{"formula": "Mg3Ga6Al", "sg": "Immm", "xc": "r2SCAN", "plasma frequency [eV]": 6.53, "Fermi-surface rms average of vF [×10⁵ m/s]": 9.54, "ρ·λ [×10⁻¹⁶ Ω m²]": 11.9, "minimum plasma frequency [eV]": 5.30, "ωp,max [eV]": 7.40, "figure of merit ρλ along the optimal transport axis [×10⁻¹⁶ Ω m²]": 9.89}